First-principles data

crystal; system; functional; remark; segregation energy at the most stable site, relative to the most stable site in bulk Cu (negative = bound) [eV]
S at the Σ19 (331)[1-10] symmetric tilt grain boundary in fcc Cu; 0.9 solutes per nm² of boundary; RPBE; the same calculation in r2SCAN missed its lab check; -0.56